First-principles data

At the DFT-PBE level, FeCoPt2 in Fm-3m (remark: not the ground state) shows a density of states N(E) averaged over approximately EF ± 0.2 eV of 1.326 states/eV per atom, an average vF of 2.623 10⁵ m/s, a spin polarization near the Fermi level of -81.64 % and a highest spin moment of any atom of 2.993 Bohr magnetons.

According to DFT-PBE, Hf2Ti2CN3 in Cm (+0.8% biaxial strain in the (001) plane) has a density of states N(E) averaged over approximately EF ± 0.2 eV of 0.368 states/eV per atom, an E_strain of 2.261 meV atom⁻¹ and a ⟨σ∥⟩ (tension positive) of 4.206 GPa.

At the DFT (LDA) level, NbTiSe3Te in P3m1 (+0.75% biaxial strain in the (0001) plane) shows a density of states N(E) averaged over approximately EF ± 0.2 eV of 0.925 states/eV per atom.

According to DFT-PBE, Ti2SeS in P-6m2 has a density of states N(E) averaged over approximately EF ± 0.2 eV of 0.595 states/eV per atom and an average vF of 2.364 10⁵ m/s.